{"compound": "bare W(110)", "system": "reaction Mo(NtBu)2(NMe2)2 → Mo(NtBu)2(NMe2)* + NMe2* (Mo(NtBu)2(NMe2)2 = bis(tert-butylimido)bis(dimethylamido)molybdenum) at a full inhibitor layer of butylphosphonic acid (bound by BuPO3H2 → PC4H10O3* + ½ H2; 5.4 per nm²), 1.48 nm² cell, gas at 10 Pa", "method": "transition-state theory on rev-vdW-DF2//r2SCAN+rVV10", "remark": "not checked against measurements; a surface atom is drawn up, over an unknown barrier; from a constrained structure, not a true saddle; its electronic state is in doubt; the final products' energy is unknown; with estimated vibrations", "log10 of the site-normalised net rate (s⁻¹) at 150 °C, parallel reactions not considered": -135.6, "log10 of the site-normalised net rate (s⁻¹) at 250 °C, parallel reactions not considered": -110.9, "log10 of the site-normalised net rate (s⁻¹) at 350 °C, parallel reactions not considered": -94.2}
{"compound": "amorphous Si₃N₄ with 4.3×10¹⁴ cm⁻² NH₂ and 4.3×10¹⁴ cm⁻² NH", "system": "reaction C2H5S2* → C2H4S + S* + H* at a full inhibitor layer of 1,2-ethanedithiol (bound by ethanedithiol + NH2* → C2H5S2* + NH3; 3.4 per nm²), supercell area of 1.16 nm²", "method": "transition-state theory on r2SCAN+rVV10", "remark": "this method missed its lab check on layers' densities and losses; its edge-sharing tetrahedra may be unusually reactive; one patch of a glass that a learned potential made; other bonds change too; the reference surface relaxed to a lower form; the slab has a lower form", "log10 of the site-normalised net rate (s⁻¹) at 150 °C, parallel reactions not considered": -12.7, "log10 of the site-normalised net rate (s⁻¹) at 250 °C, parallel reactions not considered": -7.9, "log10 of the site-normalised net rate (s⁻¹) at 350 °C, parallel reactions not considered": -4.7, "log10 of the site-normalised net rate (s⁻¹) at 450 °C, parallel reactions not considered": -2.3}
{"compound": "Ru(0001), with a full layer of H in fcc hollows", "system": "reaction SiMe3(NMe2) → C5H14NSi* + H* (by C-H scission; SiMe3(NMe2) = (dimethylamino)trimethylsilane), 1.01 nm² cell, gas at 10 Pa", "method": "transition-state theory on rev-vdW-DF2//r2SCAN+rVV10", "remark": "this method missed its lab check on sticking probabilities; a structure isn't fully relaxed; another reaction may be faster; assumes that the H is carried off; the saddle may be that of another motion", "log10 of the site-normalised net rate (s⁻¹) at 150 °C, parallel reactions not considered": -9.1, "log10 of the site-normalised net rate (s⁻¹) at 250 °C, parallel reactions not considered": -7.5, "log10 of the site-normalised net rate (s⁻¹) at 350 °C, parallel reactions not considered": -6.4, "log10 of the site-normalised net rate (s⁻¹) at 450 °C, parallel reactions not considered": -5.6}
{"compound": "amorphous Al₂O₃ with 7.2×10¹⁴ OH/cm²", "system": "reaction O-H* + Mo(NtBu)2(NMe2)2 → O-Mo(NtBu)2(NMe2)* + HNMe2 (Mo(NtBu)2(NMe2)2 = bis(tert-butylimido)bis(dimethylamido)molybdenum) at a full inhibitor layer of acetylacetone (enol) (bound by Hacac + OH* → C5H7O2* + H2O; 3.6 per nm²), 1.11 nm² surface unit cell, gas-phase pressure of 10 Pa", "method": "transition-state theory on optB88-vdW//r2SCAN+rVV10", "remark": "not checked against measurements; a surface atom is drawn up, over an unknown barrier; an unconfirmed saddle; crowded by its periodic images; one patch of a glass that a learned potential made; the slab has a lower form; with estimated vibrations", "log10 of the site-normalised net rate (s⁻¹) at 150 °C, parallel reactions not considered": -9.9, "log10 of the site-normalised net rate (s⁻¹) at 250 °C, parallel reactions not considered": -9.2, "log10 of the site-normalised net rate (s⁻¹) at 350 °C, parallel reactions not considered": -8.6}